## AlN(0001) with 3/4 ML of F (1 ML = one per top-layer Al atom), Cl atom (in Cl3Si; bonded to Si; Cl-Si 2.04 Å) of reacted SiCl4 (split into Cl3Si (on F) and Cl (on Al)), coverage 1.00 per nm²
PBEsol ΔSCF on r²SCAN+rVV10 geometries results
remark: its lab check passed, but had no case like this; the slab has an unscreened polarization field; the slab's own field lowers the top's lines by roughly 0.55 eV against the substrate's; other products may be lower
Cl 2p3/2 BE (vs. E_vac of the adsorbate-free surface, one-point calibration to experiment): 207.00 eV

## pristine palladium (111) substrate, Cl atom (in ClMoO2; bonded to Mo, and to Pd of the surface) of the adsorbed product of the step MoO2Cl2 → MoO2Cl* + Cl*, coverage 0.95 per nm²
r²SCAN ΔSCF on r²SCAN+rVV10 geometries results
remark: its lab check passed, but had no case like this; the product may have lower forms
binding energy Eb of the chlorine 2p3/2 level with respect to the Fermi energy after calibration to one experimental line: 198.43 eV

## bare Si(100) in the p(2×2) buckled-dimer reconstruction, Cl atom (bonded to Si of the surface) of reacted Si2Cl6 (split into Cl5Si2 (on Si) and Cl (on Si)), coverage 0.85 per nm²
r²SCAN ΔSCF on r²SCAN+rVV10 geometries results
remark: its lab check passed, but had no case like this; other products may be lower
Cl 2p3/2 BE (vs. E_vac of the adsorbate-free surface, one-point calibration to experiment): 204.03 eV

## pristine copper (111) substrate, Cl atom (bonded to 3 Cu of the surface) of reacted SiCl2 (split into ClSi (on Cu) and Cl (on Cu)), coverage 1.14 per nm²
RPBE ΔSCF on r²SCAN+rVV10 geometries results
remark: its lab check passed, but had no case like this; other products may be lower
binding energy Eb of the chlorine 2p3/2 level with respect to the Fermi energy after calibration to one experimental line: 198.40 eV

## clean (0001) face of Al2O3 in the alpha phase, Cl atom (in Cl4Nb; bonded to Nb, and to Al of the surface; one of 2 alike) of reacted NbCl5 (split into Cl4Nb (on Al and O) and Cl (on Al)), coverage 0.73 per nm²
r²SCAN ΔSCF on r²SCAN+rVV10 geometries results
remark: its lab check passed, but had no case like this; other products may be lower
Cl 2p3/2 BE (vs. E_vac of the adsorbate-free surface, one-point calibration to experiment): 204.49 eV

## bare NiAl(110), Cl atom (bonded to Al and 2 Ni of the surface) of reacted SiHCl3 (split into Cl2HSi (on Ni) and Cl (on Al and Ni)), coverage 1.08 per nm²
RPBE ΔSCF on r²SCAN+rVV10 geometries results
remark: its lab check passed, but had no case like this; other products may be lower
binding energy Eb of the chlorine 2p3/2 level with respect to the Fermi energy after calibration to one experimental line: 198.91 eV

## pristine ruthenium (0001) substrate, Cl atom (bonded to Mo, and to 2 Ru of the surface; one of 2 alike) of intact adsorbed MoO2Cl2, coverage 0.99 per nm²
r²SCAN ΔSCF on r²SCAN+rVV10 geometries results
remark: its lab check passed, but had no case like this; partly dissociated, with a bond stretched by over 18%; at best metastable, as a reacted form is lower
binding energy Eb of the chlorine 2p3/2 level with respect to the Fermi energy after calibration to one experimental line: 198.74 eV

## α-cristobalite SiO2(101) with 4.9 single silanols per nm², Cl atom (bonded to Ta; Cl-Ta 2.35 Å; one of 4 alike) of intact adsorbed TaCl5, coverage 0.61 per nm²
HSE06 ΔSCF on r²SCAN+rVV10 geometries results
remark: its lab check passed, but had no case like this
Cl 2p3/2 BE (vs. E_vac of the adsorbate-free surface, one-point calibration to experiment): 204.78 eV

## pristine molybdenum (110) substrate, Cl atom (in ClMo; bonded to Mo) of reacted MoCl5 (split into ClMo (on Mo) and 4 × Cl (on Mo)), coverage 0.89 per nm²
RPBE ΔSCF on r²SCAN+rVV10 geometries results
remark: its lab check passed, but had no case like this; other products may be lower; a charge-transfer final state, so the main line may lie higher
binding energy Eb of the chlorine 2p3/2 level with respect to the Fermi energy after calibration to one experimental line: 197.96 eV

## bare NiSi(010), in the setting Pnma, whose b is the shortest axis, Cl atom (bonded to Si of the surface) of reacted MoOCl4 (split into Cl3MoO (on Ni and Si) and Cl (on Si)), coverage 0.89 per nm²
r²SCAN ΔSCF on r²SCAN+rVV10 geometries results
remark: its lab check passed, but had no case like this; the thin slab distorts; the surface is metastable, as it has a lower form; other products may be lower
binding energy Eb of the chlorine 2p3/2 level with respect to the Fermi energy after calibration to one experimental line: 198.38 eV

## hydroxylated (-111) surface of monoclinic HfO2 with 2.3 terminal and 2.3 bridging OH groups per nm², Cl atom (in Cl3Ti; bonded to Ti, and to Hf of the surface; one of 2 alike) of the adsorbed product of the step O-H* + TiCl4 → O-TiCl3* + HCl, coverage 0.76 per nm²
PBEsol ΔSCF on r²SCAN+rVV10 geometries results
remark: its lab check passed, but had no case like this; the product may have lower forms
Cl 2p3/2 BE (vs. E_vac of the adsorbate-free surface, one-point calibration to experiment): 203.93 eV

## clean (001)-oriented C54 TiSi2 surface, Cl atom (in Cl4Ta; bonded to Ta, and to Ti of the surface; Cl-Ta 2.43 Å, Cl-surface Ti 2.43 Å; one of 2 alike) of reacted TaCl5 (split into Cl4Ta (on Si and Ti) and Cl (on Ti)), coverage 0.64 per nm²
r²SCAN ΔSCF on r²SCAN+rVV10 geometries results
remark: its lab check passed, but had no case like this; the thin slab distorts; the surface is metastable, as it has a lower form; other products may be lower
binding energy Eb of the chlorine 2p3/2 level with respect to the Fermi energy after calibration to one experimental line: 199.40 eV

## pristine rhodium (111) substrate, Cl atom (bonded to Mo) of intact adsorbed MoO2Cl2, coverage 1.01 per nm²
r²SCAN ΔSCF on r²SCAN+rVV10 geometries results
remark: its lab check passed, but had no case like this; at best metastable, as a reacted form is lower; a charge-transfer final state, so the main line may lie higher
binding energy Eb of the chlorine 2p3/2 level with respect to the Fermi energy after calibration to one experimental line: 197.61 eV

## clean RuAl(110), Cl atom (in Cl3MoO; bonded to Mo) of reacted MoOCl4 (split into Cl3MoO (on Al and Ru) and Cl (on Al and Ru)), coverage 1.00 per nm²
RPBE ΔSCF on r²SCAN+rVV10 geometries results
remark: its lab check passed, but had no case like this; other products may be lower
binding energy Eb of the chlorine 2p3/2 level with respect to the Fermi energy after calibration to one experimental line: 198.03 eV

## β-Si3N4(0001) with 6.0 NH2 and 6.0 NH per nm², Cl atom (in C2H6ClSi; bonded to Si; accepting an H bond from N) of the adsorbed product of the step N-H* + SiMe3Cl → N-SiMe2Cl* + CH4, coverage 0.67 per nm²
r²SCAN ΔSCF on r²SCAN+rVV10 geometries results
remark: its lab check passed, but had no case like this; the product may have lower forms
Cl 2p3/2 BE (vs. E_vac of the adsorbate-free surface, one-point calibration to experiment): 203.76 eV

## amorphous InGaZnO4 with 6.9 OH groups/nm², Cl atom (in Cl3HOTa; bonded to Ta; accepting an H bond from O; one of 2 alike) of the adsorbed product of the step O-TaCl4* + H2O → O-TaCl3(OH)* + HCl (earlier: TaCl5 binds at O-H and loses Cl as HCl), coverage 0.86 per nm²
PBEsol ΔSCF on r²SCAN+rVV10 geometries results
remark: its lab check passed, but had no case like this; one small patch, and a learned potential made the glass; the surface is metastable, as it has a lower form; the product may have lower forms
Cl 2p3/2 BE (vs. E_vac of the adsorbate-free surface, one-point calibration to experiment): 203.55 eV

## bare CoSi2(111) slab whose topmost trilayer is Si–Co–Si, Cl atom (bonded to Zr, and to Si of the surface; one of 2 alike) of intact adsorbed ZrCl4, coverage 0.91 per nm²
r²SCAN ΔSCF on r²SCAN+rVV10 geometries results
remark: its lab check passed, but had no case like this; at best metastable, as a reacted form is lower
binding energy Eb of the chlorine 2p3/2 level with respect to the Fermi energy after calibration to one experimental line: 198.76 eV

## pristine iridium (111) substrate, Cl atom (bonded to Mo) of intact adsorbed MoOCl4, coverage 0.98 per nm²
RPBE ΔSCF on r²SCAN+rVV10 geometries results
remark: its lab check passed, but had no case like this; partly dissociated, with a bond stretched by over 18%; at best metastable, as a reacted form is lower; a charge-transfer final state, so the main line may lie higher
binding energy Eb of the chlorine 2p3/2 level with respect to the Fermi energy after calibration to one experimental line: 197.72 eV

## gaseous dichlorosilane (SiH2Cl2), Cl atom (bonded to Si; one of 2 alike), isolated molecule
HSE06 ΔSCF on r²SCAN+rVV10 geometries results
Cl 2p3/2 BE (vs. E_vac, one-point calibration to experiment): 206.44 eV
Cl 2p3/2 binding energy minus that of Cl bonded to H in gaseous HCl: -0.95 eV

## bare Ge(100) in the p(2×2) buckled-dimer reconstruction, Cl atom (in ClH2Si; bonded to Si) of reacted SiH2Cl2 (split into ClH2Si (on Ge) and Cl (on Ge)), coverage 0.78 per nm²
PBEsol ΔSCF on r²SCAN+rVV10 geometries results
remark: its lab check passed, but had no case like this; other products may be lower
Cl 2p3/2 BE (vs. E_vac of the adsorbate-free surface, one-point calibration to experiment): 204.30 eV

## bare monoclinic ZrO2(-111), Cl atom (in AlCl2; bonded to Al, and to Zr of the surface) of reacted AlCl3 (split into AlCl2 (on O and Zr) and Cl (on Zr)), coverage 0.75 per nm²
PBEsol ΔSCF on r²SCAN+rVV10 geometries results
remark: its lab check passed, but had no case like this; other products may be lower
Cl 2p3/2 BE (vs. E_vac of the adsorbate-free surface, one-point calibration to experiment): 204.31 eV